Calculated properties

Formula  Space group  Case  Functional  Result
Sc3Al2N5(100) slab  C2/m, no. 12  17.7 Å thick  PBEsol  electron affinity (EA) 4.6 eV
CoNiGeSi(110) slab  Pmc2_1, no. 26  8.4 Å thick  PBEsol  DOS within ~0.2 eV of E_F 0.565 states/eV per atom